r2SCAN meta-GGA run on Ra3FeO5 (I422, tetragonal) finished: highest magnetic moment on any atom = 2.83 Bohr magnetons, magnetisation μ_0M = 0.00 T, energy of the lowest non-ferromagnetic order relative to the ferromagnetic state = -2 meV per magnetic atom
r2SCAN meta-GGA run on Fr5Cu4O9 (Immm) finished: computed band gap = 1.29 eV
r2SCAN+rVV10 run on thallium monotelluride (I4/mcm, tetragonal) finished: total magnetic moment per atom = 0.00 Bohr magnetons per atom
r2SCAN meta-GGA run on Ba2Be2HfO6 (R-3m, rhombohedral) finished: r2SCAN electronic dielectric constant = 3.72
r2SCANh run on mercuric sulfate (C2/c, monoclinic) finished: E_form = -1.09 eV per atom [observed: HgSO4 (Pmn21): formation enthalpy -704.17 kJ/mol (298 K)]
HSEsol run on KAg2NbS4 (I-42m, tetragonal) finished: computed E_g (direct) = 1.50 eV, mass density = 4.02 g cm⁻³, energy relative to competing phases = 64 meV/atom
r2SCAN+rVV10 run on Rb2AgInBr6 (P2_1/c, monoclinic) finished: total magnetic moment per atom = 0.00 Bohr magnetons per atom
r2SCAN meta-GGA run on (N3S4)(HSO4) (P1, triclinic) finished: computed band gap = 2.15 eV
r2SCAN meta-GGA run on ZrMn2C2 (P-3m1) finished: total magnetic moment per atom = 0.00 Bohr magnetons per atom
r2SCAN+rVV10 run on vanadium antimonate (P2_1/m, monoclinic) finished: modulus of rigidity = 19 GPa
r2SCAN meta-GGA run on MoAl4 (Cm, monoclinic) finished: total magnetic moment per atom = 0.00 Bohr magnetons per atom
r2SCAN meta-GGA run on Tl2Hg3Te2Se2 (C2/c, monoclinic) finished: mass density = 8.19 g cm⁻³, energy relative to competing phases = 1 meV/atom, E_coh = 1.99 eV per atom
r2SCAN meta-GGA run on U2BeSi4B3 (Pmm2, orthorhombic) finished: E_form = -0.24 eV per atom
r2SCAN+rVV10 run on TlCuMn2Te4 (Ima2, orthorhombic) finished: computed band gap = 0.00 eV
r2SCAN meta-GGA run on Sc6Be5Si7 (P-62m), no spin finished: E_form = -0.63 eV per atom
r2SCAN+rVV10 run on Cs3RbSrCl6 (R-3c, rhombohedral) finished: mass density = 3.26 g cm⁻³, energy relative to competing phases = 9 meV/atom, E_coh = 3.67 eV per atom